Measurements on BAs (F-43m) find a band gap of 1.8 eV (approximate value). At the hybrid DFT (HSE06) level, hexagonal boron monoarsenide (P6̄m2, no. 187) shows a theoretical band gap of 0.91 eV.